Calculated properties

Task: estimate the optB88-vdW//r²SCAN+rVV10 result for an inhibitor layer of FC6H4NH2 (bound by FC6H4NH2 → C6H5NF* + ½ H2) on clean Cu(111) (1.48 nm² cell) (remark: r2SCAN+rVV10 missed its lab check on layers' densities and losses).
Answer: reaction energy per added molecule (from 4 to 4.7 per nm²) 0.02 eV

Q: What does optB88-vdW//r²SCAN+rVV10 give for an inhibitor layer of 1-octanethiol (bound by OctSH → C8H17S* + ½ H2) on bare Ru(0001) (1.57 nm² cell) (remark: r2SCAN+rVV10 missed its lab check on layers' densities and losses)?
A: The reaction energy per added molecule (from 0 to 0.6 per nm²) is -3.08 eV, the reaction energy per added molecule (from 0.6 to 1.3 per nm²) is -3.17 eV, the reaction energy per added molecule (from 1.3 to 1.9 per nm²) is -2.92 eV, the reaction energy per added molecule (from 1.9 to 2.5 per nm²) is -2.03 eV, the reaction energy per added molecule (from 2.5 to 3.2 per nm²) is -2.94 eV and the reaction energy per added molecule (from 3.2 to 3.8 per nm²) is -2.79 eV.

Q: What does optB88-vdW on rev-vdW-DF2 geometries give for an ordered monolayer of the silanetriol C11H26O4Si (O-H* + R-Si(OH)3 → O-Si(OH)2R* + H2O, R = 11-hydroxyundecyl) on (0001) plane of low quartz (α-SiO2) with a silanol number of 9.7 OH/nm² (all geminal) (remark: not checked against measurements; the silanes aren't cross-linked; a small difference, which magnifies errors; at one density or more, includes a rearrangement of the surface)?
A: The reaction energy per added molecule (on going from 3.25 to 4.87 per nm², negative if favourable) is -2.0 eV.

Q: What does HSE06-D3(BJ)//r²SCAN+rVV10 give for an inhibitor layer of (dimethylamino)trimethylsilane (bound by SiMe3(NMe2) + H* → SiC3H9* + C2H7N) on H/Si0.5Ge0.5(100)-(2×1) (two H per dimer, one on each atom) (1.22 nm² cell) (remark: r2SCAN+rVV10 missed its lab check on layers' densities and losses; this layer may not form)?
A: The reaction energy per added molecule (from 0 to 0.8 per nm²) is -0.33 eV, the reaction energy per added molecule (from 0.8 to 1.6 per nm²) is -0.38 eV, the reaction energy per added molecule (from 1.6 to 2.4 per nm²) is 0.09 eV and the reaction energy per added molecule (from 2.4 to 3.3 per nm²) is 0.30 eV.

Q: What does r²SCAN+rVV10 give for an inhibitor layer of (dimethylamino)trimethylsilane (bound by SiMe3(NMe2) → SiC5H14N* + ½ H2) on bare Mo(110) (1.54 nm² cell) (remark: this method missed its lab check on layers' densities and losses)?
A: The reaction energy per added molecule (from 0 to 0.7 per nm²) is -1.64 eV, the reaction energy per added molecule (from 0.7 to 1.3 per nm²) is -1.38 eV, the reaction energy per added molecule (from 1.3 to 2 per nm²) is -1.20 eV and the reaction energy per added molecule (from 2 to 2.6 per nm²) is -0.46 eV.

Task: estimate the RPBE//r²SCAN+rVV10 result for an inhibitor layer of 1-octanethiol (bound by OctSH → C8H17S* + ½ H2) on clean (100) surface of TiN (1.78 nm² cell) (remark: r2SCAN+rVV10 missed its lab check on layers' densities and losses).
Answer: reaction energy per added molecule (from 0 to 0.6 per nm²) 0.05 eV, reaction energy per added molecule (from 0.6 to 1.1 per nm²) 0.29 eV, reaction energy per added molecule (from 1.1 to 1.7 per nm²) 1.08 eV, reaction energy per added molecule (from 1.7 to 2.2 per nm²) -0.41 eV, reaction energy per added molecule (from 2.2 to 3.4 per nm²) -0.29 eV and reaction energy per added molecule (from 3.4 to 3.9 per nm²) 0.36 eV

Task: estimate the r²SCAN+rVV10 on rev-vdW-DF2 geometries result for an ordered monolayer of the phosphonic acid C11H23O3P (R-PO(OH)2 → RPO3H* + H*, R = undec-10-enyl, H* on a surface anion) on bare α-Al2O3(0001) (remark: not checked against measurements; a small difference, which magnifies errors; at one density or more, protons moved, so the layer isn't quite the equation's product; at one density or more, includes a rearrangement of the surface).
Answer: reaction energy per added molecule (on going from 2.56 to 3.41 per nm², negative if favourable) -2.2 eV and reaction energy per added molecule (on going from 3.41 to 5.11 per nm², negative if favourable) -4.6 eV

Q: What does r²SCAN+rVV10 on rev-vdW-DF2 geometries give for an ordered monolayer of the thiol C2H6S (R-SH → RS* + ½ H2, R = ethyl) on bare Ag(111) (remark: not checked against measurements; without the metal adatoms that real thiolates bind; a small difference, which magnifies errors)?
A: The reaction energy per added molecule (on going from 3.97 to 4.63 per nm², negative if favourable) is -1.0 eV and the reaction energy per added molecule (on going from 4.63 to 5.56 per nm², negative if favourable) is -0.4 eV.

Task: estimate the HSE06-D3(BJ)//r²SCAN+rVV10 result for an inhibitor layer of ethanethiol (bound by EtSH + NH2* → C2H5S* + NH3) on a-Si3N4 with 4.3 NH2/nm² and 4.3 NH/nm² (1.16 nm² cell) (remark: r2SCAN+rVV10 missed its lab check on layers' densities and losses; one patch of a glass that a learned potential made; the slab has a lower form; this layer may not form).
Answer: reaction energy per added molecule (from 0 to 0.9 per nm²) -0.48 eV, reaction energy per added molecule (from 0.9 to 1.7 per nm²) -0.32 eV, reaction energy per added molecule (from 1.7 to 2.6 per nm²) -0.30 eV, reaction energy per added molecule (from 2.6 to 3.4 per nm²) -0.24 eV and reaction energy per added molecule (from 3.4 to 4.3 per nm²) 0.40 eV

Q: What does rev-vdW-DF2//r²SCAN+rVV10 give for an inhibitor layer of pyridine (bound by pyridine → C5H4N* + ½ H2) on clean W(110) (1.48 nm² cell) (remark: r2SCAN+rVV10 missed its lab check on layers' densities and losses)?
A: The reaction energy per added molecule (from 4 to 4.7 per nm²) is -0.77 eV and the reaction energy per added molecule (from 4.7 to 5.4 per nm²) is 0.26 eV.

Task: estimate the rev-vdW-DF2 result for an ordered monolayer of the thiol C8H18S (R-SH → RS* + H*, R = octyl, H* on a surface anion) on bare rutile TiO2(110) (remark: not checked against measurements; sensitive to the slab's thickness; a small difference, which magnifies errors; at one density or more, not every molecule is bonded to the surface; at one density or more, protons moved, so the layer isn't quite the equation's product).
Answer: reaction energy per added molecule (on going from 3.49 to 5.23 per nm², negative if favourable) -0.8 eV

Q: What does optB88-vdW//r²SCAN+rVV10 give for an inhibitor layer of hexanethiol (bound by HexSH + OH* → C6H13S* + H2O) on a-HfO2 slab with 6.7 surface OH per nm² (1.19 nm² cell) (remark: r2SCAN+rVV10 missed its lab check on layers' densities and losses; one patch of a glass that a learned potential made)?
A: The reaction energy per added molecule (from 0 to 0.8 per nm²) is -0.47 eV, the reaction energy per added molecule (from 0.8 to 1.7 per nm²) is -0.48 eV, the reaction energy per added molecule (from 1.7 to 2.5 per nm²) is -0.03 eV and the reaction energy per added molecule (from 2.5 to 3.3 per nm²) is -0.26 eV.